{"formula": "a-InGaZnO (In:Ga:Zn = 2:1:3)", "case": "Zn atom (bonded to 4 O; 3.35 Å from the defect) at an O vacancy holding two H (charge +2; as one H on metal and a hydroxyl; the missing O was bonded to 4 In; nearest metals In at 2.2 Å, In at 2.2 Å, In at 2.5 Å, Zn at 3.0 Å and In at 3.1 Å)", "xc": "r2SCAN", "remark": "such values missed their lab check; a learned potential made the glass; includes a lasting rearrangement of the glass", "C_Q (e²qQ/h) of ⁶⁷Zn [MHz]": 20.3, "quadrupolar asymmetry parameter ηQ": 0.60}
{"formula": "bare Nb(110) following fluorine adsorption, 19.6 × 10¹⁴ cm⁻² F added", "case": "removal of one surface atom as NbF5(g), 0.92 nm² surface cell", "xc": "r²SCAN+rVV10", "remark": "not checked against measurements; a rebuilt layer, which a real surface needn't reach; an upper bound", "energy required for removal at the least strongly held site found, any ligands being taken from the surface [eV]": 0.79}
{"formula": "atomic I adsorbed on Ir(111) precovered with 3.1 acac per nm²", "case": "1.61 nm² cell, acac: acetylacetonate", "xc": "rev-vdW-DF2", "remark": "the layer has a lower arrangement that the search missed; the search may have missed a lower arrangement of the layer", "Bader charge on the adsorbate (net) [e]": -0.10, "adsorption-induced work function change [eV]": 0.13, "upper end of the adsorbate's harmonic vibrational spectrum [cm-1]": 109}
{"formula": "H-decorated V_N near the interface between SiO2 and the polar GaN surfaces", "case": "at a depth of 3.9 Å in GaN, measured from interface 1 between its Ga face (0001) and SiO2", "xc": "HSE06", "remark": "one site in one model; the passivant doesn't stay bonded at the defect", "total spin moment in charge state +2 [μ_B]": 0.00, "IAO charge on the hydrogen atom (q = +2) [e]": -0.17}
{"formula": "orthorhombic NiSi (nickel monosilicide)", "sg": "No. 62", "case": "randomly distributed substitutional Zr on Si sites, 12.0 defects per 100 lattice sites, i.e. 24% of the Si sublattice", "xc": "PBEsol", "remark": "the lattice partly rebuilt itself on relaxing; a cell changed shape, which a film might not allow; not fully relaxed", "electronic density of states at the Fermi energy, N(EF) [states/(eV atom)]": 0.46}
{"formula": "Cr diffusion along the (10-12)[1-210] symmetric tilt grain boundary in hcp Ru", "xc": "RPBE", "remark": "the same calculation in r2SCAN missed its lab check", "activation enthalpy of diffusion in the [1-210] direction, including any defect formation enthalpy [eV]": 3.50, "activation enthalpy of diffusion in the [10-1-1] direction, including any defect formation enthalpy [eV]": 3.86}
{"formula": "hydroxylated anatase TiO2(001), with 4.7 terminal OH per nm²", "case": "surface O atom (bonded to 2 Ti, and to Mo of the adsorbate; 0.9 Å below the adsorbate-free surface's top heavy atom) beside intact adsorbed MoO2Cl2, coverage 0.78 per nm²", "xc": "PBEsol ΔSCF on r²SCAN+rVV10 geometries", "remark": "its lab check passed, but had no case like this; the real surface's full reconstruction is left out", "O 1s core-level binding energy (CLBE, from the surface's pre-adsorption vacuum level, aligned to one measured peak) [eV]": 536.50, "O 1s chemical shift referenced to the substrate's own O 1s line [eV]": 0.81}
{"formula": "rutile SnO2", "sg": "P42/mnm", "case": "Nb on Sn's site next to Zn on Sn's site, charge 0, spin 1/2, about Cs symmetry, nucleus: Sn with 6 O at 2.05 to 2.07 Å, 4.8 Å from the atom with the most spin, mean of 2 alike", "xc": "HSE06", "spin-up minus spin-down electron count in the atom's Voronoi cell [electrons]": 0.000}
{"formula": "a-InGaZnO (In:Ga:Zn = 3:1:1)", "case": "O atom (bonded to 3 In and 1 Zn; 2.78 Å from the defect) at interstitial H (charge -1; as H on metal; nearest metals Zn at 1.9 Å, In at 1.9 Å, In at 2.1 Å, In at 3.1 Å and In at 3.2 Å)", "xc": "HSE06 on r²SCAN geometries", "remark": "such values missed their lab check; a learned potential made the glass; usually not the lowest form at this charge; includes a lasting rearrangement of the glass", "C_Q(¹⁷O) [MHz]": -1.63}
{"formula": "α-quartz SiO2(0001) covered with geminal silanols at a density of 9.7 nm⁻²", "case": "band of the Si-O stretch of OH bonded to Si (mixed with the antisymmetric Si-O stretch of OH bonded to Si; the higher in wavenumber of 2 such; 3 modes per cell) at the reacting site after the step O-H* + HfCl4 → O-HfCl3* + HCl, cell area 1.4 nm²", "xc": "PBEsol", "remark": "the product may have lower forms", "d_avg of the bonds involved in the stretching mode [Å]": 1.619}
{"formula": "AlN (aluminum nitride)", "case": "Os at the Al position, charge +2, spin 1/2, about Cs symmetry, nucleus: N with 3 Al at 1.95 to 1.96 Å and 1 Os at 2.01 Å, 2.01 Å from the atom with the most spin", "xc": "PBEsol on HSE06 geometries", "a_iso(¹⁴N) [MHz]": -0.38, "nitrogen-14 anisotropic hyperfine parameter (A∥ − a)/2 [MHz]": 3.64, "e²Qq/h (¹⁴N) [MHz]": 2.36, "spin-up minus spin-down electron count in the atom's Voronoi cell [electrons]": 0.066}
{"formula": "InGaZnO4 (amorphous, quench rate = 270 K/ps)", "case": "O atom (bonded to 2 In and 1 Zn; 3.08 Å from the defect) at an O vacancy with one H 2.1 Å away (charge -1; as H on metal; the missing O was bonded to 1 Ga and 3 Zn; the metals nearest to the vacant site are Ga at 1.7 Å, Zn at 1.8 Å, Zn at 2.0 Å, Zn at 2.6 Å and Zn at 2.7 Å)", "xc": "LAK on r²SCAN geometries", "remark": "such values missed their lab check; a learned potential made the glass; it may ionize in a larger cell; metals trap two of the electrons, and in HSE06 such forms are almost never as stable as charge +1; includes a lasting rearrangement of the glass", "C_Q(¹⁷O) [MHz]": 4.29}
{"formula": "hafnon (hafnium orthosilicate)", "case": "Be at the Hf position", "xc": "DD-RSH-CAM", "remark": "a charge may not be stable", "ZPL energy for electron capture by the -1 charge state [eV]": 6.16, "reorganization energy for electron capture by the q = -1 defect [eV]": 1.63, "⟨ħω⟩ (e⁻ capture, initial q = -1) [meV]": 85, "lower bound on the Huang–Rhys factor S for electron capture in charge state -1": 19.3, "classical electron capture barrier ΔEb (initial charge -1) [eV]": 3.15, "PL peak position for radiative electron capture by the -1 charge state [eV]": 4.53}
{"formula": "a shorted capacitor of polar (Pca21) Hf0.5Zr0.5O2 (001) between Ti-ended TiN(111) electrodes", "case": "8 cation planes thick, ordered alloy, rock-salt TiN strained to fit the film, abrupt single-domain model, polarization counted from cubic fluorite, with 1/2 O removed and 1/2 F added for each outermost cation at its top interface, polarized toward the top interface, planes counted from the interface that the polarization points away from", "xc": "r²SCAN+rVV10", "remark": "not checked against measurements", "LDOS at EF (cation plane 1) [per eV per cation]": 0.21, "LDOS at EF (cation plane 2) [per eV per cation]": 0.011, "LDOS at EF (cation plane 3) [per eV per cation]": 0.0015, "LDOS at EF (cation plane 4) [per eV per cation]": 0.00020, "LDOS at EF (cation plane 5) [per eV per cation]": 0.00041, "LDOS at EF (cation plane 6) [per eV per cation]": 0.0050}
{"formula": "β-Si3N4(0001) with respective NH2 and NH surface densities of 6.0 and 6.0 nm⁻²", "case": "reaction N-SiH(NMe2)2* + N → N-Si(NMe2)2* + NH (hydrogen abstraction by a radical; following N-H* + SiH(NMe2)3 → N-SiH(NMe2)2* + HNMe2; the grafted Si is bonded to one NH of the surface), 1.50 nm² supercell", "xc": "RPBE//r²SCAN+rVV10", "remark": "not checked against measurements; no other adsorption site was searched", "pre-reaction adsorption energy (negative = energetically favorable) [eV]": 0.05}
{"formula": "bixbyite indium(III) oxide", "case": "Tc at the In position, charge +3, spin 1/2, on the In site with 6 O at a mean 2.19 Å, about C2 symmetry, nucleus: O with 1 Tc at 1.78 Å and 1 In at 2.40 Å, 1.78 Å from the atom with the most spin, mean of 2 alike", "xc": "HSE06", "oxygen-17 hyperfine interaction tensor eigenvalue closest to zero [MHz]": 3.45, "¹⁷O HFC principal value Aii (second largest in magnitude) [MHz]": 9.26, "largest-magnitude principal value of the ¹⁷O hyperfine tensor [MHz]": -9.95, "core spin-polarisation contribution to A_iso(¹⁷O) [MHz]": -2.71}